Compound  Space group  Functional  Result
BaIr2Ga5  Immm  SevenNet-0 (machine-learned potential)  Hill shear modulus 10.68 GPa; Young's modulus (Voigt–Reuss–Hill average) 29.98 GPa; Voigt-Reuss-Hill Poisson ratio ν_VRH 0.403; polycrystalline longitudinal sound velocity 2.736 km s⁻¹; v_t (polycrystal) 1.102 km s⁻¹; Debye temperature (elastic) 135.7 K
TaSiC2  P3m1  PET-MAD-S 1.6 (machine-learned potential)  Hill shear modulus 96.99 GPa; Young's modulus (Voigt–Reuss–Hill average) 251.7 GPa; second-order elastic constant C11 352.2 GPa; second-order elastic constant C12 90.15 GPa; second-order elastic constant C13 159.6 GPa; second-order elastic constant C33 348.0 GPa
FeCoSi  P63/mmc  PET-OMat-S (machine-learned potential)  Hill shear modulus 56.16 GPa; Young's modulus (Voigt–Reuss–Hill average) 152.4 GPa; second-order elastic constant C11 298.2 GPa; second-order elastic constant C12 154.8 GPa; second-order elastic constant C13 100.1 GPa; second-order elastic constant C33 295.5 GPa
Ta3MoC4  I4/mmm  PET-MAD-S 1.6 (machine-learned potential)  Hill shear modulus 133.7 GPa; Young's modulus (Voigt–Reuss–Hill average) 345.6 GPa; second-order elastic constant C11 635.1 GPa; second-order elastic constant C12 96.87 GPa; second-order elastic constant C13 98.24 GPa; second-order elastic constant C33 644.0 GPa